Simulation summary

Within DFT-PBEsol, the neutral phosphorus vacancy (site 1 of 2) in In3P2As [P6_3mc] (simulation box of 36 atoms) (remark: doubtful) is found to have a net spin moment of the cell of 0.248 μB and a largest spin moment on one atom of 0.025 μB.